Sr7ClF13 in P3, #143 was studied in r2SCAN, where its net magnetic moment μ equals 0.00 μB/atom.

Na2Ca5O5 in I4/mmm, #139 was studied in r2SCAN, where its volume per atom equals 16.9 Å³/atom.

Experimentally, K2Cr2O7 (P-1) has a density of 2.69 g/cm³ (277 K) and a cohesive energy of 4777.4 kJ/mol (298 K). Within r2SCAN, K2Cr2O7 in C2/m, #12 is found to have a density of 2.41 g/cm3, an energy relative to competing phases of 29 meV/atom and a cohesive energy of 4.60 eV per atom.

Within r²SCAN+rVV10, Cs2GeCl4 in Cmcm, #63 (no spin) is found to have a ΔH_f of -1.80 eV per atom.

Within r²SCAN+rVV10, LiYPdSn in F-43m, #216 is found to have a m*_DOS,e of 3.74 m_e, an effective electron mass m_n* in the direction of lowest mass of 0.60 m_e, an electron effective mass in the heaviest direction of 0.60 m_e, a splitting between the lowest and next conduction bands at the conduction band minimum of 2.10 eV, a hole DOS mass of 1.44 m_e and a smallest principal effective mass of holes of 0.26 m_e.

Within r2SCAN, Sr2GaTaO6 in I4/m is found to have a r2SCAN electronic dielectric constant of 4.17.

Within HSE06+D3, PbHg2SeS2 in P1, #1 is found to have a volume per atom of 25.1 Å³/atom.

Within r2SCAN, LiReO4 in P-421m, #113 is found to have an effective hole mass m_h* along the direction of largest mass of 2.96 m_e, a splitting between the top two valence bands at the VBM of 0.56 eV, a minimum energy separation to the next conduction band for states near the CBM of 0.00 eV, a minimum energy spacing between the highest and second-highest valence bands near the band edge of 0.45 eV, an energy of the lowest opposite-spin conduction state above the conduction band minimum of 0.00 eV and an energy separation between the VBM and the opposite-spin valence band edge of 0.00 eV.

Na2Sr2Hg in I4/mmm, #139 was studied in r2SCAN, where its volume per atom equals 38.5 Å³/atom.

Within DD-r²SCANH with spin-orbit coupling, PbI2 in Fm-3m, #225 is found to have a minimum direct energy gap less the fundamental gap with the dielectric-dependent hybrid DD-r²SCANH of 0.84 eV.

α-Al2O3 was studied in a calculation of effective masses (r²SCAN on HSE06's structure, without spin-orbit coupling), where its avg. m_h* equals 3.39 m_e, its m*_DOS,e equals 0.40 m_e, its effective electron mass m_n* in the direction of lowest mass equals 0.39 m_e, its electron effective mass in the heaviest direction equals 0.42 m_e, its splitting between the lowest and next conduction bands at the conduction band minimum equals 2.98 eV and its hole DOS mass equals 5.68 m_e.

Mn2SeS in R-3m, #166 was studied in HSE06, where its calculated bandgap energy equals 2.52 eV.

Mg3Ga2O6 in C2/m was studied in HSE06, where its calculated bandgap energy equals 5.40 eV.

PdPt2S6 in P-31m (temperature: 300) was studied in Boltzmann equation in PET-MAD, on a structure that the potential relaxed and DFT didn't, where its relative coherence contribution to the lattice thermal conductivity at 300 K (BTE, machine-learned potential) equals 0.0 %, its fractional four-phonon scattering rate Γ_4/Γ_tot of heat-carrying phonons at 300 K from the Boltzmann transport equation (BTE) using an ML interatomic potential equals 6 % and its cutoff MFP giving half of the total lattice thermal conductivity at 300 K by the BTE with a machine-learned force field equals 233.0 nm.

Within r²SCAN, for the best-conducting or the mean polarisation, Na3Pt2B in P4/mbm, #127 (remark: above a zero of ε1 at 1.41 eV that is too damped to count) is found to have an E_pl of the lowest plasmon mode (best-conducting or average polarization) of 7.53 eV.

Within a learned potential, at 300 K with vibrations, on a structure that the potential relaxed and DFT didn't, Tm4IrHg3 in Im-3m is found to have a volume at 300 K from a machine-learned potential including vibrational effects of 22.55 Å³/atom.